Calculated properties

PBEsol on HSE06 geometries run on zircon (ZrSiO₄), oxygen divacancy (v_O–v_O), charge -3, spin 1/2, about C1 symmetry, nucleus: Zr with 6 O at 2.13 to 2.72 Å and 1 Zr at 3.09 Å, 3.09 Å from the atom with the most spin (remark: not checked against measurements) finished: quadrupole coupling eQVzz/h of ⁹¹Zr = -38.5 MHz
r²SCAN run on added antimony atom in sp²-hybridized amorphous BN, mean over cells' lowest sites (remark: not checked against measurements; the glass is a bond-switching model; the guest binds to a flaw of the glass in some cells; an electronic state is unsure) finished: transition level above valence band (0/-1) = 1.57 eV
LAK on r2SCAN geometries run on amorphous In-Ga-Zn oxide (In:Ga:Zn = 1:3:6), O atom (neighbours Zn at 1.90 Å (which has 3 O), Zn at 1.93 Å (3 O), Zn at 1.99 Å (4 O), Zn at 2.08 Å (4 O); H at 2.29 Å; 1.85 Å from the defect) at an O vacancy with one H 4.0 Å away (charge 0; as H on metal; the missing O was bonded to 1 Ga and 3 Zn; the metals nearest to the vacant site are Zn at 1.6 Å, Zn at 1.7 Å, Zn at 1.8 Å, Zn at 3.5 Å and Zn at 3.5 Å) (remark: a learned potential made the glass; this form is never the stable one in HSE06) finished: net s spin on the atom (in its PAW sphere) = 0.005 electrons, net p spin on the atom (in its PAW sphere) = 0.104 electrons
TASK on r2SCAN geometries run on Si₃Ge (P-4m2) doped to a level of 3.8×10²⁰/cm³ by replacing 1.04% of its Si with P, ordered alloy, periodic array of neutral dopants, site beside 4 Si, at the undoped r2SCAN lattice, site symmetry -42m, no spin-orbit coupling (remark: not checked against measurements; another form is close in energy, and other methods may prefer it) finished: number of free electrons per dopant = 1
PBEsol on HSE06 geometries run on diamond-cubic germanium (space group Fd-3m), In-vacancy complex (In_Ge–v_Ge), at the measured lattice, charge -2, spin 1/2, about C2h symmetry, nucleus: Ge with 4 Ge at 2.44 to 2.45 Å, 4.13 Å from the atom with the most spin, mean of 4 alike, the higher in isotropic coupling's size of 2 such (remark: probably depends on the cell's size; sensitive to the k-mesh) finished: net spin on the atom (in its Voronoi cell) = 0.014 electrons
CCSD(T)//ωB97X-D3(BJ) run on gas-phase dissociative ionization e⁻ + ScH(NMe2)2 → Sc(NMe2)2⁺ + H + 2 e⁻ (remark: not checked against measurements) finished: thermochemical threshold energy at 0 K = 8.59 eV
RPBE//rev-vdW-DF2 run on the reaction SiH2Cl2* → SiH2Cl* + Cl* on Ni/Si-terminated NiSi(111) precovered with 8.6 CO per nm², 1.16 nm² cell (remark: the surface itself rearranges; the layer rearranges into a higher form than its reference, and a lower one may exist; the barrier may be too high, as the path starts above the reactants' lowest state) finished: reverse activation barrier from the separately adsorbed products = 3.65 eV
G0W0 from r2SCAN + r2SCAN relaxation energies run on ferroelectric lithium tantalate (space group R3c), Li-site Rh (remark: less sure for a partly filled d or f shell; the host's gap is unsure; a doubtful quasiparticle; not converged with the cell's size; not checked against measurements) finished: transition level above valence band (+3/+2) = 1.56 eV
HSE06 run on HfO2 (space group Pca21), Sc on Hf's site next to Si on Hf's site, charge 0, spin 1/2, about C1 symmetry, nucleus: Si with 6 O at 1.77 to 1.87 Å, part of the defect, 1.77 Å from the atom with the most spin (remark: a lower, rearranged state exists; the electron may be partly the host's own; the isotropic part lacks core polarization) finished: isotropic ²⁹Si hyperfine coupling a = 33.1 MHz, axial ²⁹Si hyperfine coupling b (A∥ = a + 2b) = -0.64 MHz
HSE06 run on adsorbed F atom on free-standing monolayer 2H-MoS₂ under 2% biaxial compressive strain (remark: such sites, shapes and spins missed their lab check) finished: height of the F atom above the sheet's outer atomic plane (charge 0) = 1.69 Å, Bader charge of the F atom (charge 0) = -0.55 e, net spin moment (charge -1) = 0.0 μB, distance from the F atom to its nearest neighbour, S (charge -1) = 2.46 Å, height of the F atom above the sheet's outer atomic plane (charge -1) = 1.72 Å, Bader charge of the F atom (charge -1) = -0.75 e
HSE06 on r2SCAN geometries run on amorphous In-Zn oxide (In:Zn = 1:1), O atom (neighbours Zn at 1.93 Å (which has 4 O), In at 2.16 Å (6 O), In at 2.21 Å (5 O), In at 2.23 Å (5 O); 2.73 Å from the defect) at an O vacancy holding one H (charge +1; as H on metal; the missing O was bonded to 2 In and 2 Zn; nearest metals Zn at 1.9 Å, In at 2.1 Å, Zn at 2.6 Å, In at 3.0 Å and In at 3.6 Å) (remark: such values missed their lab check; a learned potential made the glass) finished: quadrupole coupling C_Q of ¹⁷O = -1.55 MHz, field-gradient asymmetry η = 0.70
optB88-vdW//rev-vdW-DF2 run on dissociation of adsorbed SiH₂SiH₂ into 2 adsorbed SiH₂ on the Si-terminated Mo₃Si(110) surface precovered with 5.9 O per nm², 1.35 nm² cell (remark: the same calculation in rev-vdW-DF2 missed its lab check on clean surfaces' barriers; an adsorbate has partly split; the saddle has no imaginary mode on a rigid slab; the layer rearranges into a higher form than its reference, and a lower one may exist) finished: activation barrier from the adsorbed reactant = 0.34 eV
r2SCAN-D4/SMD//B3LYP-D4 run on Si-O bond-breaking step in wet etching of SiO₂ (modeled by the Si(OSiH₃)(OH)₂-OSiH₃ cluster) by liquid water, no further explicit waters, etchant at 1 mol/L, associative path (remark: this method missed its lab check) finished: Gibbs energy barrier at 25 °C (largest rise from the reactants or any minimum reached first) = 133.3 kJ/mol, log10 of the Eyring rate per bond in s⁻¹ (25 °C, in pure water) = -10.6
r²SCAN run on C-type yttrium oxide, Ca-F pair (Ca_Y–F_O), in its lowest form at each charge (remark: the supercell may bias an open shell's anisotropy; not checked against measurements) finished: lowest principal value of the elastic dipole (positive if it expands the crystal) (charge -1, Fermi level at the valence band top) = 3.0 eV, middle principal value of the elastic dipole (positive if it expands the crystal) (charge -1, Fermi level at the valence band top) = 5.0 eV, highest principal value of the elastic dipole (positive if it expands the crystal) (charge -1, Fermi level at the valence band top) = 5.5 eV
harmonic transition-state theory on RPBE//rev-vdW-DF2 run on dissociation of adsorbed Rh(CH₂CHCH₂)₃ into adsorbed Rh(CH₂CHCH₂)₂(CH₂CHCH) and H on CH₂CHCH₂-precovered Rh(111) (1.9 CH₂CHCH₂ per nm²), 1.57 nm² cell (remark: the barrier may be far too high, as the path may not begin at the reactant's lowest pose; may be too fast, as any rise to the separated fragments isn't counted; the reactant is unbound in this method, so this means little) finished: log10 of the forward rate constant in s⁻¹ (200 °C) = 10.3, log10 of the forward rate constant in s⁻¹ (300 °C) = 11.0, log10 of the forward rate constant in s⁻¹ (400 °C) = 11.4
HSE06 run on an O dangling bond (backed by one Si) near the interface of SiO2 on the polar faces of 4H-SiC, 3.3 Å into the amorphous SiO2 from interface 1, the Si face, (0001), of 4H-SiC against SiO2, total charge +1, reaction: among the atoms of O-H + H on an anion, a step that breaks Si-C, O-H and O-H and forms C-H and O-H (remark: one path at one site in one model; an end point may not be fully relaxed; this method missed its lab check) finished: reaction energy (final less initial state) = -0.95 eV
HSE06 run on tetragonal HfSiO₄ (hafnium silicate) (space group I4₁/amd), F-F pair (F_O–F_O), charge +1, spin 1/2, about C2 symmetry, nucleus: O with 1 Si at 1.63 Å and 2 Hf at 2.19 to 2.24 Å, 1.63 Å from the atom with the most spin, mean of 2 alike (remark: this charge is never the stable one; the sign means little, as η is near 1) finished: quadrupole coupling eQVzz/h of ¹⁷O = -3.36 MHz, field-gradient asymmetry η = 0.98
TASK on r2SCAN geometries run on P-4m2 Si₃Ge with 2.5×10²⁰ Te atoms/cm³ occupying 0.694% of the Si positions, ordered alloy, periodic array of neutral dopants, site beside 2 Si and 2 Ge, at the undoped r2SCAN lattice, site symmetry mm2, no spin-orbit coupling (remark: not checked against measurements; another form is close in energy, and other methods may prefer it; its carriers are neither clearly free nor bound) finished: shift of the valence band edge on doping (aligned at the host's cores) = -0.026 eV, spectral weight kept by the valence band edge = 98 %, share of the valence band edge on Te = 0.6 %, shift of the conduction band edge on doping (aligned at the host's cores) = -0.056 eV, spectral weight kept by the conduction band edge = 98 %, share of the conduction band edge on Te = 1.9 %
TASK on r2SCAN+rVV10 geometries run on orthorhombic (Pca2_1) ZrO₂(001) ferroelectric capacitor with W(110) electrodes at zero bias, 8 cation planes thick, bcc W strained to fit the film, abrupt single-domain model, polarization counted from cubic fluorite, with 1/2 H added for each outermost cation at its top interface (remark: not checked against measurements; such voltages were far off in lab checks, mostly with the wrong sign) finished: built-in voltage (top electron barrier minus bottom, at zero displacement field) = -0.11 V
r²SCAN run on cubic HfC (hafnium carbide) (space group Fm-3m), vacancy-assisted Zr migration, on Hf's site, paired with a vacancy of Hf finished: Bader charge of Zr (at the transition state) = 2.02 e, magnetic moment of Zr (at the transition state) = 0 μB, relaxation volume (at the transition state) = 7.0 Å³, shortest Zr-C distance (at the transition state) = 2.29 Å
r2SCAN+rVV10//rev-vdW-DF2 run on reaction SiH₄* + Cl* → SiH₃* + HCl* on Mo(321) precovered with 7.2 Cl per nm², 1.11 nm² cell (remark: the same calculation in rev-vdW-DF2 missed its lab check on clean surfaces' barriers; an adsorbed state may be short-lived; it may split as it lands; the barrier may be far too high, as the path may not begin at the reactant's lowest pose; the layer rearranges into a higher form than its reference, and a lower one may exist; the path's real top is probably higher; a lower path, on which other bonds change too, may exist; only an estimate, as no saddle converged) finished: activation barrier from the separately adsorbed reactants = 3.22 eV
r²SCAN run on vacancy-compensated ZrO₂:Al (space group Pca21, 6.25 at.% Al on a cation basis, 1.56% of O sites empty, dopants filling neighboring cation planes ⊥ c in turn), stress-free, Zr30Al2O63 cell, single domain, axis 1 the long one and 3 along the polarization as counted from fluorite (remark: not checked against measurements) finished: piezoelectric constant d33 = -2.7 pm/V, piezoelectric constant d31 = -7.7 pm/V, piezoelectric constant d32 = -1.7 pm/V, piezoelectric constant d15 = -8.4 pm/V, piezoelectric constant d24 = 7.6 pm/V, piezoelectric constant d33,f of a clamped film (along c) = -4.72 pm/V
r²SCAN run on Bi substituted at the Ir position in non-crystalline Ir₄₅Ta₅₅, mean over sites (remark: a learned potential made the glass) finished: Bader charge of Bi = -0.12 e, Bader volume of Bi = 20.0 Å³, magnetic moment of Bi = 0 μB, distance from Bi to its nearest atom = 2.67 Å
r2SCAN with semicore states run on a-Ga-Zn-O (cation ratio Ga:Zn = 2:1), Ga atom (bonded to 4 O at 1.80 to 1.91 Å), defect-free, quenched sample 6 (remark: such values missed their lab check; a learned potential made the glass) finished: quadrupole coupling C_Q of ⁷¹Ga = 20.2 MHz